DFT results

With r²SCAN on HSE06 geometries, we obtain for interstitial Zr in diamond cubic Si (Fd-3m) (charge +1, spin 3/2, about Td symmetry, nucleus: Si with 4 Si at 2.34 to 2.47 Å and 1 Zr at 2.81 Å, 2.81 Å from the atom with the most spin, mean of 6 alike) (remark: the isotropic part lacks core polarization) a ²⁹Si isotropic hf coupling (A_xx + A_yy + A_zz)/3 of -2.91 MHz and an A_dip(²⁹Si) (A∥ = A_iso + 2A_dip) of -4.26 MHz.